Computed values

| Formula | Symmetry | Case | Theory | Surface energy [J/m2] |
|---|---|---|---|---|
| S8O | Pca21 | (111) surface | r2SCAN+rVV10 | 0.16 |
| rhombohedral Pr2Co14Al3 | R-3m, No. 166 | (11-20) slab | r2SCAN | 1.71 |
| trigonal Hf3TaAl2C2 | P3m1, No. 156 | (10-11) slab | LDA | 2.47 |
| tetragonal Hf2Pt3 | I4/mmm, No. 139 | (110) slab | r2SCAN+rVV10 | 1.96 |